Simulation summary

- Ag2Cu3NiSn2 (Pm, no. 6), -1.2% biaxial strain in the (001) plane: PET-OMat-S (machine-learned potential) ΔE vs. the undeformed cell 0.957 meV per atom, average in-plane normal stress (+ tensile, − compressive) -0.778 GPa
- SrPbZr2O6 (I-42m, no. 121), +1.5% biaxial strain in the (001) plane: mBJ CBM effective mass 0.79 m_e
- BiSbS3, sheet, +0.8% biaxial strain in its plane: HSE06@PBE theoretical bandgap energy 1.32 eV
- TiMoN2 (P-6, no. 174): PW91 cell volume per atom 10.7 Å³ per atom